O interstitial near the amorphous La2O3/amorphous SiO2 interface, 1.8 Å into the amorphous La2O3 from interface 1, bonded to 4 La at charge +2, bonded to 4 La at charge -2
functional: HISS
remark: one site in one model; a metastable level in HSE06; the defect moves or rebonds away from this site; not converged with the cell's size; its depth differs with its charge; the same calculation in HSE06 missed its lab check
Et − Ev (+2/+1), a-La2O3: 2.35 eV

interstitial H near the interface of amorphous La2O3 on amorphous HfO2, 3.8 Å into the amorphous HfO2 from interface 1, bonded to 1 O at charge +1, bonded to 2 Hf + 2 La at charge -1
functional: TASK
remark: one site in one model; its depth differs with its charge; the same calculation in HSE06 missed its lab check
Et − Ev (+1/-1), a-La2O3: 2.46 eV